[OFR2] Ba1 O4 W1 (#15), Ge_{O} center, 1-in-16 replacement (remark: doubtful: the cells may differ in a second way, such as a distortion that only some of them made, so their differences needn't come from the stated change): theoretical widest gap near the Fermi level = 1.428 eV, theoretical gap between filled and empty levels = 1.064 eV
[PET-OMat-S (machine-learned potential)] Ag1 Co1 (#156), Cu_{Ag} center (site 1 of 2), 1-in-18 replacement: substitution energy = -0.2 eV